gas-phase dissociative ionization e⁻ + BH2(NMe3) → BH(NMe3) + H⁺ + 2 e⁻ by ωB97M-V//ωB97X-D3(BJ) (remark: not checked against measurements; a ground state's spin is unsure) → thermochemical reaction threshold ΔE(0 K) 17.51 eV
Si monovacancy near the interface between Si₄O₅N₂ and Si(001), 8.9 Å deep on the Si side of interface 2, 4 Si bonds at the site by r2SCAN (remark: one site in one model; a nearby site is lower; a lower state of another sort isn't counted; a broken-symmetry spin state; the same calculation in HSE06 missed its lab check) → defect level (0/-1) above EV of silicon 0.52 eV
an isolated pair of neutral He and Co atoms, lowest electronic state found by scalar-relativistic r²SCAN → energy of the next electron configuration found above the lowest at 1.2 Å separation 0.40 eV, energy of the next electron configuration found above the lowest at 1.3 Å separation 0.14 eV, energy of the next electron configuration found above the lowest at 1.4 Å separation 0.03 eV, energy of the next electron configuration found above the lowest at 1.5 Å separation 0.12 eV, energy of the next electron configuration found above the lowest at 1.6 Å separation 0.08 eV, energy of the next electron configuration found above the lowest at 1.8 Å separation 0.02 eV
SiFN(CH₃)₂* → N(CH₃)₂* + SiF* on the Si-terminated (101̄1) surface of hexagonal MoSi₂ by RPBE//rev-vdW-DF2 (remark: not checked against measurements) → energy change of the surface reaction, each species adsorbed on its own -0.06 eV
InP, substitutional Ta impurity at the In site, neutral charge state, spin magnetic moment 2 μB by HSE06 (partly with r²SCAN force constants) + T-matrix and Boltzmann transport (remark: the same calculation in r2SCAN missed its lab check; leaves out scattering by the defect's spin or reorientation; from a small supercell, whose images affect the defect strongly) → defect density required to reduce the lattice thermal conductivity by 10% at 300 K 1.4e+19 cm^-3, defect density required to reduce the lattice thermal conductivity by 50% at 300 K 2e+20 cm^-3
4H-SiC [P63mc], Be on Si's site next to interstitial O, 4H polytype, charge -2, Cs symmetry, local vibrational mode: the 4th highest of 5, mostly of atoms other than the defect's O and Be, in a phonon gap by r2SCAN (remark: its lab check passed, but had no case like this) → mode frequency (harmonic) 676 cm⁻¹, harmonic frequency with ¹³C replacing one ¹²C atom 1.87 Å from the defect's Be 662 cm⁻¹
Ge interstitial in a-SiO₂, q = 0, mean over supercells by HSE06 on r²SCAN geometries (remark: not checked against measurements; a learned potential made the glass; an electronic state is unsure) → ΔE‡ for 10 Å migration from the lowest-energy site 2.00 eV
two-atom system of uncharged Ti and Ge in free space, lowest-energy state found, with respect to the isolated atoms by scalar-relativistic LDA (remark: not checked against measurements) → two-body interaction energy at 1.2 Å separation 38.50 eV, two-body interaction energy at 1.3 Å separation 23.67 eV, two-body interaction energy at 1.4 Å separation 14.21 eV, two-body interaction energy at 1.5 Å separation 8.022 eV, two-body interaction energy at 1.6 Å separation 3.759 eV, two-body interaction energy at 1.8 Å separation -0.874 eV
a-InGaZnO₄ with 6.9 OH/nm², etch step *Ga + *OH + HI(g) → *Ga-I + H2O(g) (HI turning OH into H2O, with its I going to Ga), cell area 1.16 nm² by ωB97M-V//r²SCAN+rVV10 (remark: not checked against measurements; one patch of a glass that a learned potential made; the surface is metastable, as it has a lower form) → adsorption energy E_ads prior to reaction, with negative values for exothermic adsorption -0.44 eV, energy of reaction between the separated reactants and the separated products -1.01 eV, energy of reaction from the isolated reactants to the adsorbed products, without desorption -1.66 eV, product desorption energy 0.65 eV
electron-induced loss of a singly charged chlorine cation from gas-phase MoH₂Cl₄ leaving neutral MoH₂Cl₃ and 2 free electrons by PBE0-D3(BJ)//ωB97X-D3(BJ) (remark: not checked against measurements; the neutral has a lower form) → thermochemical reaction threshold ΔE(0 K) 14.89 eV
tetragonal P42/nmc HfO₂ with Sc substituting 6.25% of the cation sites and charge-compensating vacancies on 1.56% of the O sites, film constrained in plane to the (111) net of the polar phase, biaxially strained by +3%, own lowest-energy orientation, alloy modeled by one Hf₃₀Sc₂O₆₃ SQS by LDA (remark: not checked against measurements; the tetragonal cell is distorted, and is tetragonal only on average) → pseudocubic short-axis length 5.053 angstrom, middle pseudocubic lattice parameter 5.056 angstrom, longest pseudocubic lattice constant 5.160 angstrom
α-cristobalite SiO₂(101) with 4.9 Q³ silanols/nm², O atom (in Cl3H2HfO3Zr; bonded to Zr and Hf) of the adsorbed product of the step Hf-O-H* + ZrCl4 → Hf-O-ZrCl3* + HCl (earlier: HfCl4 binds at O-H and loses Cl as HCl, then H2O replaces the grafted group's Cl with OH, releasing HCl (three times)), adsorption density 0.61 nm⁻² by HSE06 ΔSCF on r²SCAN+rVV10 geometries (remark: its lab check passed, but had no case like this; the product may have lower forms) → O 1s binding energy (referenced to the vacuum level of the adsorbate-free surface, calibrated to one measured line) 536.43 eV, O 1s binding energy shift relative to the substrate peak -1.52 eV
N-substituted m-phase HfO₂ (P21/c) with an anion-site N fraction of 3.12% and a compensating O-vacancy fraction of 1.56%, σ = 0, Hf₃₂O₆₁N₂ supercell by r²SCAN+rVV10 (remark: not checked against measurements) → pseudocubic short-axis length 5.103 angstrom, middle pseudocubic lattice parameter 5.177 angstrom, longest pseudocubic lattice constant 5.273 angstrom
clean Si0.75Ge0.25(001)-2×1, band of the bend of SiH bonded to Ge and two Si (2 modes per cell) at the reacting site after the step SiH2Cl2(g) → SiHCl2* + H* (at the two atoms of one dimer (bare Si and bare Si)), 2.4 nm² cell by r²SCAN+rVV10 (remark: not checked against measurements; this method's intensities are noisy on Si and Ge, and weak ones by twofold or more; the product may have lower forms) → surface-normal component of the infrared intensity per cell 0.5 km/mol
a free-standing (101) film of 8 cation layers cut from polar orthorhombic (Pca21) Hf0.5Zr0.5O2, polar axis c, Hf and Zr in alternate planes, with 1 H2O taken up on each face per 37 Å² cell by r²SCAN+rVV10 (remark: not checked against measurements; it may have no barrier to the lower form; sensitive to the arrangement of H; only metastable; the k-mesh can miss a band edge) → electron affinity χ of the positively poled surface, referenced to the bulk conduction band minimum 1.48 eV, electron affinity E_vac − EC (bulk EC, surface with negative bound polarization charge) 3.38 eV
gaseous SnH2F2⁺, doublet, cation of: difluorodihydridotin by ωB97X-D3(BJ) → vibrational zero-point energy 0.354 eV, lowest harmonic vibrational wavenumber 170 cm⁻¹, maximum harmonic wavenumber ν̃_max 2067 cm⁻¹
GaN, substitutional Zn impurity at the Ga site by DD-RSH-CAM (remark: a further charge may be stable; this method missed its lab check) → highest stable charge state 0.00 e, q_min (lowest stable charge state) -1 e
Ni₅P₄ [#186] by RPBE//rev-vdW-DF2 (remark: not checked against measurements) → heat of formation (from solid Ni and black phosphorus) -0.5 eV/atom
aqueous equilibrium [MoO2(C6H4O2)(OH)(H2O)]⁻ ⇌ [MoO3(C6H4O2)]²⁻ + H2O + H⁺, ligand, in any protonation state: catecholate by LC-ωPBE-D3(BJ)/SMD//B3LYP-D4 with no outer waters and a literature proton hydration energy (remark: the same calculation in ωB97M-V/SMD missed its lab check; the method's mean absolute error on like measurements is 4.1 log units) → pK_a at 25 °C 9.3
In-Ga-Zn oxide (amorphous, 5:1:3 metal atomic ratio), O atom (bonded to 3 In and 1 Zn; to 3 In without the defect; 3.87 Å from the defect) at interstitial H (charge +1; as a hydroxyl; nearest metals Zn at 2.4 Å, In at 2.6 Å, Ga at 2.6 Å, In at 2.8 Å and In at 3.1 Å) by HSE06 on r²SCAN geometries (remark: such values missed their lab check; a learned potential made the glass; the sign means little, as η is near 1) → electric quadrupole coupling constant C_Q of the O-17 nucleus -2.75 MHz
isolated Ru adatom on W(110) under 1.5% biaxial tensile strain by transition-state theory on RPBE with r²SCAN+rVV10's prefactor (remark: not checked against measurements) → adatom hop rate per path along the easy diffusion direction at 25 °C 0.045 s⁻¹, adatom hop rate per path along the easy diffusion direction at 100 °C 24 s⁻¹, adatom hop rate per path along the easy diffusion direction at 250 °C 31000 s⁻¹, adatom hop rate per path along the easy diffusion direction at 400 °C 1.6e+06 s⁻¹
electron-induced loss of a singly charged oxygen cation from gas-phase TiOI₂ leaving neutral TiI₂ and 2 free electrons by PBE0-D3(BJ)//ωB97X-D3(BJ) (remark: not checked against measurements) → thermochemical reaction threshold ΔE(0 K) 20.06 eV
bare TiN(100), reaction SiMe3(NMe2) → C5H14NSi* + H* (by C-H scission, with the H going to the surface's N; SiMe3(NMe2) = (dimethylamino)trimethylsilane), 1.16 nm² cell, gas at 10 Pa by transition-state theory on optB88-vdW//r²SCAN+rVV10 (remark: r2SCAN+rVV10 missed its lab check on sticking probabilities; the product can fall back, so it assumes a further step that takes 1 s; with estimated vibrations) → log10 of net reaction events per site per second at 150 °C, disregarding competing reactions -14.5, log10 of net reaction events per site per second at 250 °C, disregarding competing reactions -14.9, log10 of net reaction events per site per second at 350 °C, disregarding competing reactions -15.1, log10 of net reaction events per site per second at 450 °C, disregarding competing reactions -15.2
clean (0001) surface of β-Si₃N₄, C atom (bonded to H and 2 C, and to Si of the surface; C-C 1.55 to 1.57 Å, C-surface Si 1.84 Å) of intact adsorbed aniline, adsorption density 0.67 nm⁻² by r²SCAN+rVV10 (remark: the surface is metastable, as it has a lower form) → internuclear distance of the carbon-hydrogen bond 1.09 angstrom, z − z(top heavy atom of the adsorbate-free surface) 1.2 angstrom
amorphous In-Ga-Zn oxide (In:Ga:Zn = 2:1:2), O atom (neighbours Ga at 2.01 Å (which has 6 O), In at 2.17 Å (6 O), Zn at 2.22 Å (5 O), In at 2.26 Å (5 O)), defect-free, quenched sample 4, 1 eV broadening, energy scale calibrated to ZnO's measured peak by r²SCAN with half a core hole (remark: such values missed their lab check; a learned potential made the glass) → X-ray absorption onset E_onset at the O K edge (0.25 Mb criterion) 531.24 eV, centre of gravity of the oxygen K-edge X-ray absorption spectrum over 528–548 eV 538.42 eV, O K-edge NEXAFS peak position (1st of 3) 534.8 eV, O K-edge absorption peak energy (2nd of 3 peaks) 539.4 eV, E_peak (O K-edge absorption, peak 3 of 3) 545.7 eV
tetragonal P42/nmc Hf₀.₅Zr₀.₅O₂ with Sc substituting 6.25% of the cation sites and charge-compensating vacancies on 1.56% of the O sites, film constrained in plane to the (001) net of the polar phase, biaxially strained by -3%, own lowest-energy orientation, alloy modeled by one Hf₁₅Zr₁₅Sc₂O₆₃ SQS by r²SCAN+rVV10 (remark: not checked against measurements) → orientationally averaged ε∞ 4.91
rearranged F-bearing amorphous Al₂O₃ surface at an adsorbed HF coverage of 1.8 nm⁻², cell area 1.11 nm² by rev-vdW-DF2//r²SCAN+rVV10 (remark: a rebuilt layer, which a real surface needn't reach; one patch of a glass that a learned potential made) → change in the vacuum level from the unmodified surface, with potentials aligned deep in the slab -0.34 eV
gas-phase reaction cyclo[C(C(CH2)(CH3))CHCHC(CH3)CHCH] → cyclo[C(C(CH2)2)CHCHC(CH3)CHCH] + H by a collision-limit estimate on PBE0-D3(BJ) with Lindemann falloff (remark: not checked against measurements) → decadic logarithm of the maximum rate coefficient in s⁻¹ at 300 °C in 100 Pa of N₂ -15.6
mixed Cl/F-terminated Si(100)-(2×1), made from the one-Cl-per-dimer-atom surface by replacing 1.7 Cl per nm² with F, reaction Cl(surface) + HF(g) → F(surface) + HCl(g), cell area 1.18 nm² by r²SCAN+rVV10 (remark: this method missed its lab check on metals) → average ΔE of reaction over the coverage range from zero to the present coverage -0.18 eV, average reaction energy from 0.8 per nm² to this coverage -0.18 eV
splitting of N₂H₄* into 2 NH₂* on the rhodium (111) facet bearing an acetylacetonate (acac) adlayer of 1.9 ligands per nm², 1.57 nm² cell, acac: acetylacetonate by optB88-vdW//rev-vdW-DF2 (remark: the same calculation in rev-vdW-DF2 missed its lab check on clean surfaces' barriers) → forward barrier Ea,fwd, referenced to the adsorbed reactant 0.69 eV, reverse activation energy relative to the separately adsorbed products 1.61 eV
monoclinic HfO₂, interstitial N atom, charge +2, spin 1/2, about C1 symmetry, nucleus: O with 4 Hf at 2.08 to 2.26 Å, 2.42 Å from the atom with the most spin by HSE06 → Fermi contact hyperfine coupling a_iso of ¹⁷O -12.6 MHz, anisotropic ¹⁷O hyperfine coupling constant b (A∥ = a + 2b) -3.54 MHz, quadrupolar coupling constant χ of oxygen-17 -1.17 MHz, EFG asymmetry parameter η 0.44, net spin within the atom's Voronoi cell 0.019 electrons, local s-channel spin population (PAW-sphere projection) 0.002 electrons
bare rutile TiO2(110), reaction SiMe3(NMe2) → SiMe3* + NMe2* (dissociative adsorption), surface supercell of 1.15 nm² by r²SCAN+rVV10 (remark: sensitive to the slab's thickness) → R(Si-O) in the transition-state geometry, new bond 2.08 angstrom, R(N-Ti) in the transition-state geometry, new bond 2.18 angstrom, R(Si-N) in the transition-state geometry, bond broken 2.06 angstrom, lower bound on the imaginary frequency of the transition state 130 cm⁻¹